First-principles data

formula & symmetry & method & result \\
\hline
Zr2TaC3 & P-3m1 & PET-OMat-S (machine-learned potential) & E_f -0.87 eV atom⁻¹ \\
Zn2Cd2OTe3 & C2 & hybrid DFT (HSE06) & mean bond length between the O site and its 4 nearest neighbours 2.133 angstrom \\
Ti5TaAl2C4 & P-3m1 & r²SCAN+rVV10 & volume per atom 12.8 Å³ per atom \\
TiWNi2Zn2 & P-3m1 & DFT (PBEsol) & theoretical E_gap 0.00 eV \\